Calculated properties

Compound	Space group	Functional	Result
BaSnOS	Pbcm	r²SCAN+rVV10	electron occupation of the 5p subshell per barium atom 5.9; centre of gravity of the occupied Ba 5p states with respect to the top of the valence band -11.69 eV; electron occupation of the 5s subshell per tin atom 1.5; centre of gravity of the occupied Sn 5s states with respect to the top of the valence band -4.56 eV; electron occupation of the 5p subshell per tin atom 1.6; centre of gravity of the occupied Sn 5p states with respect to the top of the valence band -2.29 eV
tetragonal Ba2MnSi2O7	P4_2/mnm	r²SCAN+U	electron occupation of the 2p subshell per oxygen atom 5.3; centre of gravity of the occupied O 2p states with respect to the top of the valence band -3.16 eV
tetragonal TiRuRh2	P4/mmm	DFT (r2SCAN)	electron occupation of the 3d subshell per titanium atom 2.8; occupied Ti 3d band centre relative to EF -2.32 eV; electron occupation of the 4d subshell per ruthenium atom 7.3; occupied Ru 4d band centre relative to EF -2.53 eV; electron occupation of the 4d subshell per rhodium atom 8.2; occupied Rh 4d band centre relative to EF -2.96 eV
cubic MgMnO2	Fd-3m	r²SCAN+U	electron occupation of the 3d subshell per manganese atom 5.2; centre of gravity of the occupied Mn 3d states with respect to the top of the valence band -2.71 eV; electron occupation of the 2p subshell per oxygen atom 5.4; centre of gravity of the occupied O 2p states with respect to the top of the valence band -3.76 eV
C14 Laves phase SmRu2	-	DFT (r2SCAN)	electron occupation of the 5d subshell per samarium atom 2.2; occupied Sm 5d band centre relative to EF -2.34 eV; electron occupation of the 4d subshell per ruthenium atom 7.2; occupied Ru 4d band centre relative to EF -2.38 eV
orthorhombic LiDyZrS4	Imma	DFT (r2SCAN)	electron occupation of the 5d subshell per dysprosium atom 1.8; electron occupation of the 4d subshell per zirconium atom 2.5; electron occupation of the 3p subshell per sulfur atom 4.8; centre of gravity of the occupied S 3p states with respect to the top of the valence band -1.90 eV
tetragonal CuCrTaO6	P4_2nm	r²SCAN+U	electron occupation of the 3d subshell per copper atom 8.9; centre of gravity of the occupied Cu 3d states with respect to the top of the valence band -5.03 eV; electron occupation of the 3d subshell per chromium atom 3.9; centre of gravity of the occupied Cr 3d states with respect to the top of the valence band -3.34 eV; electron occupation of the 5d subshell per tantalum atom 2.3; centre of gravity of the occupied Ta 5d states with respect to the top of the valence band -4.43 eV
orthorhombic Y6Rh5Ga	Immm	DFT (r2SCAN)	electron occupation of the 4p subshell per gallium atom 2.3; occupied Ga 4p band centre relative to EF -2.25 eV
rhombohedral Sc2Zr2Rh3	R-3m	DFT (r2SCAN)	electron occupation of the 3d subshell per scandium atom 1.7; occupied Sc 3d band centre relative to EF -1.98 eV; electron occupation of the 4d subshell per zirconium atom 2.9; occupied Zr 4d band centre relative to EF -2.81 eV; electron occupation of the 4d subshell per rhodium atom 8.3; occupied Rh 4d band centre relative to EF -3.16 eV
tetragonal Dy5B2C5	P4/ncc	DFT (r2SCAN)	electron occupation of the 5d subshell per dysprosium atom 1.9; electron occupation of the 2p subshell per boron atom 2.3; electron occupation of the 2p subshell per carbon atom 3.4; occupied C 2p band centre relative to EF -3.02 eV
K2Ag2GeSe4	Fddd	r²SCAN+rVV10	electron occupation of the 4p subshell per germanium atom 2.3; electron occupation of the 4p subshell per selenium atom 4.8; centre of gravity of the occupied Se 4p states with respect to the top of the valence band -2.14 eV
Y3Pd2Au	P4/mmm	DFT (r2SCAN)	electron occupation of the 4d subshell per yttrium atom 2.0; occupied Y 4d band centre relative to EF -2.44 eV; electron occupation of the 4d subshell per palladium atom 9.3; occupied Pd 4d band centre relative to EF -3.38 eV; electron occupation of the 5d subshell per gold atom 9.6; occupied Au 5d band centre relative to EF -5.22 eV